Simulation summary

- DyBiTe (space group P4/nmm): r2SCAN+rVV10 B_0 65 GPa